With r²SCAN, we obtain for a (101) slab of rammelsbergite (NiAs2) (Pnnm) (no spin) a workfunction of 5.09 eV.
Calculations on the (110) Pt2CuB surface (Cmcm) with r²SCAN yield a workfunction of 4.78 eV.
With r²SCAN, we obtain for the (010) YPdIn2 surface (Cmcm) (another cut) a workfunction of 4.30 eV.
With r²SCAN, we obtain for the (112) TiRh2Cu surface (P42/mmc) a workfunction of 4.83 eV.
Calculations on the (10-10) surface of Al3NbN4 (P63/mmc) with r²SCAN yield a workfunction of 3.11 eV.
With r²SCAN, we obtain for the (310) Nb3Sb surface (Pm-3n) a workfunction of 3.91 eV.
Experiment gives WSi2 (I4/mmm) a work function of 4.7 eV (300 K). Calculations on the (101) surface of WSi2 (Fddd) with r²SCAN yield a workfunction of 4.85 eV.
With r²SCAN, we obtain for the (101) YIrAl surface (Pnma) a workfunction of 3.21 eV.
Calculations on the (130) Sc3IrO surface (Cmcm) with r²SCAN yield a workfunction of 3.59 eV.
With rev-vdW-DF2, we obtain for the (100) surface of BiGe5Se6 (P21/m) a workfunction of 4.23 eV.
With LDA, we obtain for the (0001) Ti13Se12S14 surface (P-3m1) a workfunction of 6.24 eV.
With r2SCAN+rVV10, we obtain for the (111) NiIrGe2 surface (P21/m) (no spin) a workfunction of 4.94 eV.
With r²SCAN, we obtain for the (10-1) Zr6C2N surface (C2/m) a workfunction of 3.56 eV.
Calculations on the (0001) Zr6O2N surface (P-31m) with r²SCAN yield a workfunction of 3.83 eV.
Calculations on the (331) ZrAl2 surface (Fd-3m) with r²SCAN yield a workfunction of 3.83 eV.
Calculations on the (221) surface of perovskite-type YRh3B (Pm-3m) with GGA-PBEsol yield a workfunction of 4.23 eV.
With r2SCAN+rVV10, we obtain for the (102) Cu3PTe4 surface (I-42m) a workfunction of 5.19 eV.
Calculations on the (041) TiGe2 surface (Cmcm) with r²SCAN yield a workfunction of 4.69 eV.
With r²SCAN, we obtain for the (02-21) Ti6Ru6OsAl surface (R-3) a workfunction of 3.98 eV.
Calculations on the (10-1) HfZr4N6 surface (C2/m) with r²SCAN yield a workfunction of 2.59 eV.
Calculations on the (100) Hf2ZrN surface (Cmmm) with r²SCAN yield a workfunction of 4.09 eV.
With r²SCAN, we obtain for the (213) TaMo4Si surface (P42/mmc) a workfunction of 4.22 eV.
With r²SCAN, we obtain for the (001) Ta5Zn surface (P21/m) a workfunction of 4.02 eV.
Calculations on the (10-11) PtTe surface (P63/mmc) with r²SCAN yield a workfunction of 4.73 eV.
With r²SCAN, we obtain for the (10-10) surface of Cr2AlC MAX phase (P63/mmc) a workfunction of 4.45 eV.
With r²SCAN, we obtain for the (114) V2WRe4Al surface (I4/mmm) a workfunction of 4.93 eV.
With r²SCAN, we obtain for the (111) NbZnAl2 surface (P4/mmm) a workfunction of 4.58 eV.
With r²SCAN, we obtain for the (210) surface of Zr6GeSi (P-4) a workfunction of 3.64 eV.
With r²SCAN, we obtain for the (10-1) Hf3ZrN2 surface (C2/m) a workfunction of 3.93 eV.
With r2SCAN+rVV10, we obtain for the (102) Er2RhSi3 surface (Fmmm) a workfunction of 4.15 eV.
With r²SCAN, we obtain for the (100) surface of Cu6PtO8 (Immm) a workfunction of 5.94 eV.
Calculations on the (01-12) KHf2As3 surface (P-3m1) with r2SCAN+rVV10 yield a workfunction of 4.01 eV.